Formula & System & Functional & Remark & Quadrupole coupling C_Q of ⁶⁷Zn [MHz] \\
\hline
am-InGaZnO₄ & Zn atom (bonded to 4 O; 3.07 Å from the defect) at an O vacancy holding one H (charge -1; as H on metal; the missing O was bonded to 2 In, 1 Ga and 1 Zn; nearest metals Zn at 1.6 Å, Ga at 2.2 Å, In at 2.4 Å, Ga at 3.1 Å and In at 3.3 Å) & HSE06 on r2SCAN geometries & such values missed their lab check; a learned potential made the glass; metals trap two of the electrons, and in HSE06 such forms are almost never as stable as charge +1; the sign means little, as η is near 1 & -20.8 \\